compound  system  functional  remark  desorption energy of the etch product [eV]
α-AlF3(01-12) at its sixfold site  reaction Al(acac)2* + F* → Al vacancy + AlF(acac)2(g) at a top Al atom (originally bonded to 6 F), 1.92 nm² cell  ωB97M-V//r2SCAN+rVV10  not checked against measurements; a state may be metastable  5.93